First-principles data

C4H8N2O2Se (P-1) (-0.5% biaxial strain in the (010) plane) was studied in HSE06+D3 (remark: doubtful: the result may have an error that comes from the set-up or the analysis), where its energy relative to the unstrained cell equals 0.111 meV/atom. Within rev-vdW-DF2, Pb3Si5C6Ge2 (P3m1, No. 156) is found to have a calculated band gap of 0.00 eV. Ni3PdAu4Bi8 (P-3m1, No. 164) was studied in PET-OMat-S (machine-learned potential), where its formation energy equals -0.09 eV/atom. TiV3S5Te3 (P3m1, No. 156) was studied in rev-vdW-DF2, where its volume equals 20.4 Å³/atom.